HSE12s run on magnesium orthosilicate (Mg2SiO4) (P-3m1), ε_[1-100] = -1.5%, uniaxial finished: theoretical direct gap E_g,dir = 7.114 eV, median of the energy distribution of optical transitions = 14.88 eV [measured: unstrained Mg2SiO4 (forsterite, Pnma): band gap 7.8 eV]